Simulation summary

MgSc2GeO6 in R3, rhombohedral, neutral magnesium-on-scandium antisite defect (site 1 of 2), supercell size: 40 atoms by mTASK => net magnetic moment of the simulation cell (spin only) 1 μB, maximum local spin moment 0.139 μB
MgY2HfO6 in R3, rhombohedral, phosphorus substitutional on oxygen (site 1 of 2), 1/24 substitution by MACE-MPA-0 (machine-learned potential) => energy of substitution 7.29 eV
Cd2Zn3S3Se2 in Imm2, (100) surface, 4.0 Å film by WC => ionization potential 5.82 eV
YSc2CuAl3Ge2 in Amm2 by PET-MAD-S 1.6 (machine-learned potential) => Hill shear modulus 56.05 GPa, Hill-averaged Young's modulus 139.0 GPa, isotropic Poisson ratio (VRH) 0.240, polycrystalline longitudinal sound velocity 5.825 km s⁻¹, transverse acoustic velocity v_T in polycrystalline form 3.406 km s⁻¹, Debye characteristic temperature from elastic data 429.9 K
Nb6Mo5Rh in Immm, (001) surface, 20.3 Å film by DFT-HSE06 => work function Φ 4.60 eV
DyMn2Ge2(100) surface in I4/mmm, tetragonal, d_slab = 3.9 Å by PET-OMat-S (machine-learned potential) => specific surface energy 1.56 J/m^2
Pt2Ag in P21/m, (100) surface, 8.1 Å film by DFT-r2SCAN => mean nearest-neighbour (NN) spacing 2.728 Å, height difference between the highest and lowest nuclei in the film 6.250 Å, minimum interatomic distance 2.688 Å
ZnVO3 in Cmcm, orthorhombic, chlorine substitutional on oxygen (4-fold site), 1/18 substitution by DFT-HSE06 (remark: doubtful: it includes the strain energy of another functional's geometry) => energy of substitution 4.02 eV